Simulation summary

compound	system	theory	remark	result
polar o-phase (Pca21) ZrO₂ (010) film with 6 layers of metal ions and vacuum on both sides	P ∥ c, 1 NH₃(ads) per face, 27 Å² cell	r2SCAN on r2SCAN+rVV10 geometries	not checked against measurements; sensitive to the arrangement of H	magnitude of the difference between its faces' vacuum levels 0.00 eV
unsupported 5-cation-layer HfO₂ (111) slab cleaved from the monoclinic P21/c phase	H₂O adsorbed on both faces, 6 per 49 Å² on each	r2SCAN+rVV10	not checked against measurements; some molecules are loosely bound and turn easily; sensitive to the arrangement of H	magnitude of the difference between its faces' vacuum levels 0.01 eV; change in ionisation energy from the bare film (from the bulk band edge, mean of both faces) -1.35 eV